DFT results

Task: estimate the r2SCAN on r2SCAN+rVV10 geometries result for a substrate-free ZrO2 film with a thickness of 6 cation layers, cut parallel to the (010) plane of the polar Pca21 crystal (Gd-doped in the outermost cation plane, 2 Zr replaced and 1 O removed per 2×1 cell of 54 Å², no adsorbates, polar axis c) (remark: the same calculation in r2SCAN+rVV10 missed its lab check; the doped film is only metastable with the dopants in the middle; includes a rearrangement of a face with the dopants in the middle).
Answer: seg. energy w.r.t. mid-slab (favorable if negative) 0.184 eV per Gd